First-principles data

SevenNet-l3i5 (machine-learned potential) predicts that GeSi$_{3}$TiV in C2 has a shear modulus (Hill average) of 70.75 GPa and a Young's modulus (Hill average) of 183.5 GPa.